First-principles data

Within revPBE, the (10-10) facet of WCu<sub>5</sub> in P6<sub>3</sub>22, #182 (7.8 Å film) is found to have a theoretical energy gap of 0.0 eV.

Sb<sub>4</sub>As<sub>3</sub>Br<sub>3</sub> in C2/m, #12 was studied in r²SCAN+D3(BJ)-ATM, where its theoretical energy gap equals 0.0 eV.

The (11-20) facet of In<sub>2</sub>GaTe<sub>2</sub>Se in P3m1, #156 (6.3 Å film) was studied in r²SCAN, where its theoretical energy gap equals 0.0 eV.

Within HSE06@PBE, SnGeSi<sub>4</sub>O<sub>12</sub> in C2, #5 is found to have a theoretical energy gap of 5.0 eV.

The (11-20) surface of YInN2 in R-3m (6.9 Å film) was studied in HSE06@PBE, where its theoretical energy gap equals 1.1 eV.

Within HSE06, the (1 0 0) facet of ordered SnS<sub>0.5</sub>Se<sub>0.5</sub> in Pmn2<sub>1</sub>, #31 (8.2 Å film) is found to have a theoretical energy gap of 1.5 eV.

Within HSE06, BiScSe2Te in R3m is found to have a theoretical energy gap of 1.1 eV.

A freestanding sheet of ZrSnS<sub>2</sub>Se<sub>2</sub> in Pm, #6 (2 layers) was studied in optB86b-vdW, where its theoretical energy gap equals 0.0 eV.

HfSiO4 in P21/c was studied in rSCAN, where its theoretical energy gap equals 3.6 eV. When HfSiO4 (amorphous) is measured, the band gap is 6.0 eV.

Within HSE06@PBE, HfPt<sub>2</sub>Se<sub>6</sub> in C2/m, #12 is found to have a theoretical energy gap of 0.6 eV.

Cs<sub>2</sub>PbCdBr<sub>6</sub> in P4/mmm, #123 was studied in PBEsol, where its theoretical energy gap equals 0.5 eV.

Within PBEsol+D3(BJ), ordered Mg<sub>0.5</sub>Cd<sub>0.5</sub>Cl<sub>2</sub> in C2/m, #12 is found to have a theoretical energy gap of 3.7 eV.